First-principles data

At the MACE-MPA-0 (machine-learned potential) level, tetragonal Pd$_2$CaPSb [I4mm] shows a polycrystalline shear modulus in the Voigt-Reuss-Hill approximation of 16.04 GPa, a VRH-averaged elastic modulus E of 45.02 GPa, an elastic stiffness constant C$_{11}$ of 108.4 GPa, an elastic stiffness constant C$_{12}$ of 46.35 GPa, an elastic stiffness constant C$_{13}$ of 73.63 GPa and an elastic stiffness constant C$_{33}$ of 104.9 GPa.
According to HSE06+D3, tetragonal SiBr$_4$ [I$\bar{4}$2m] (at 1 GPa) has a min. optical phonon freq. at Γ (imag. as negative) of 43.47 cm-1.